Within HSE06 ΔSCF on r²SCAN+rVV10 geometries, a surface Al atom (bonded to 3 N, and to N of the adsorbate; level with the adsorbate-free surface's top heavy atom) beside reacted SiMe3(NHSiMe3) (split into C5H16NSi2 (on Al and N) and CH3 (on Al)) on bare AlN(10-10) (coverage 0.59 per nm²) (remark: its lab check passed, but had no case like this; its calibration, in a metal, may not carry over; other products may be lower) is found to have an E_B(Al 2p3/2) (adsorbate-free surface E_vac = 0, calibrated to one experimental line) of 77.72 eV.

A surface Al atom (bonded to 4 O, and to O of the adsorbate; 1.6 Å below the adsorbate-free surface's top heavy atom) beside intact adsorbed EtOH on OH-terminated α-Al2O3(0001) with terminal and bridging OH densities of 5.1 and 5.1 nm⁻², respectively (coverage 0.73 × 10¹⁴ cm⁻²) was studied in r²SCAN ΔSCF on r²SCAN+rVV10 geometries (remark: its calibration, in a metal, may not carry over; a bond of the surface opens), where its E_B(Al 2p3/2) (adsorbate-free surface E_vac = 0, calibrated to one experimental line) equals 80.55 eV.

A surface Al atom (bonded to 9 Al, and to O of the adsorbate; 0.1 Å above the adsorbate-free surface's top heavy atom; one of 3 alike) beside reacted N2O (split into N2 (with no bond to the surface) and O (on Al)) on Al(111) (clean surface) (coverage 0.91 × 10¹⁴ cm⁻²) was studied in PBEsol ΔSCF on r²SCAN+rVV10 geometries (remark: its lab check passed, but had no case like this; other products may be lower), where its Al 2p3/2 core-level binding energy (CLBE, Fermi-level reference, aligned to one measured peak) equals 73.12 eV and its Al 2p3/2 relative binding energy (substrate line set to zero) equals 0.48 eV.